Computed values

* Zn2AlPN4 (Pmn2_1): HSE06 calculated band gap 4.21 eV
* Ca2Al2Ge2Te (P6_3mc): r2SCAN volume 24.5 Å³ per atom
* Y2RuIr(001) surface (Pmma): r2SCAN (remark: on the first side of (001), C next to Y, H to Ir) energy of CH4's fragments side by side in r2SCAN -0.21 eV
* Li18ScHf3Zr5N17 (P1): r2SCAN formation energy -1.28 eV per atom